Simulation summary

formula, symmetry, case, method, remark, result, measured
CoPd₄Ni₃, P3m1, -, HISS, -, magnetic moment 0.8 μB per atom, -
SnSSe, C2/c, "free-standing 2D crystal, 2L", rVV10, -, directional harmonic mean hole mass ⟨1/m_h*⟩⁻¹ 1.448 m_0, -
ordered In₀.₄Al₀.₆Sb, Cm, -, r2SCAN+SOC, -, theoretical width of the largest electronic gap close to E_F 0.892 eV; theoretical gap between the highest occupied and lowest unoccupied levels 0.892 eV, -
Fr₃Cu₃As₂, R3̄m, "substitutional Sn impurity at the As site, on 1 of 8 sublattice sites", MVS, -, total spin magnetic moment of the cell 0.997 μ_B; maximum atom-resolved spin moment 0.155 μ_B, -
BaZnO₂ (barium zincate), Pna2₁, "(100) surface plane, 15.8 Å thick film", DFT-HSE06, -, theoretical minimum direct band gap 2.999 eV, -
Pb₃Sn₂S₃Se₂, I4mm, -, DFT-HSE06, -, average volume per atom 27 Å3/atom, -
ordered Mg₀.₂₅Cd₀.₇₅Se₀.₂₅Te₀.₇₅, Amm2, "neutral Te vacancy (next to 3 Cd and 1 Mg), supercell of 32 atoms", DFT-PBEsol, -, theoretical width of the largest electronic gap close to E_F 1.000 eV; theoretical gap between the highest occupied and lowest unoccupied levels 1.000 eV, -
CuAsSe2, Pnma, "neutral Se interstitial, 32-atom cell, from the pure elements", OFR2, doubtful: it includes the strain energy of another functional's geometry, ΔE_f 0.9 eV, -
ilmenite-type sodium manganese trichloride, -, "neutral Cl vacancy, 30-atom cell, chemical potentials of the pure elements", DFT-PBEsol, -, ΔE_f 3.7 eV, -
MgMnC₂O₆, R3̄, -, DFT-r2SCAN, -, maximum atom-resolved spin moment 4.456 μ_B, -
GdOs2Si2, I4/mmm, "(100) surface, 8.3 Å film", DFT-HSE06, doubtful: it includes the strain energy of another functional's geometry, surface energy γ 2.6 J m-2, -
Ba₃ZrTa₂O₉, P4/mmm, -, DFT-HSE06, -, electronic DOS in a window of about ±0.4 eV centered on the Fermi energy 0.157 states/eV per atom, -
Sr₂ZnNAs, P2₁/m, "(100) surface plane, 13.0 Å thick film", DFT-PBEsol, -, valence band maximum below the vacuum level 2.2 eV, -
CuClI, P1̄, "(100) surface plane, 16.2 Å thick film", r2SCAN+D4+SOC, -, electronic DOS in a window of about ±0.2 eV centered on the Fermi energy 0.855 states/eV per atom, -
Ti2FeRh5B2, P4/mbm, -, DFT-r2SCAN, -, length of lattice vector a 9.098 Å; cell parameter along the c axis 3.030 Å, "a = 9.083, c = 3.013 Å (298 K)"
Co3Pt4Ni, I4/mmm, "neutral Co vacancy (next to 4 Ni and 8 Pt), 32-atom cell, from the pure elements", MACE-MPA-0 (machine-learned potential), -, ΔE_f 1.0 eV, -